Calculated properties

| crystal | system | functional | remark | preferred charge state for a Fermi level at the valence band top of amorphous HfO₂ [e] | defect charge state with the Fermi level at the conduction band edge of amorphous HfO₂ [e] |
|---|---|---|---|---|---|
| O vacancy with 2 La substituting for 2 neighboring Hf near the a-HfO₂/a-SiO₂ interface | d_int = 2.7 Å (in a-HfO₂, from interface #1) | TASK | one site in one model; shallow levels aren't counted; includes a wider rearrangement of the stack | 2 | -2 |
| Hf on Al's site near the interface of amorphous HfO2 on amorphous Al2O3 | 1.1 Å into the amorphous Al2O3 from interface 1, at a site bonded to 5 O | TASK | one site in one model; shallow levels aren't counted | 1 | -1 |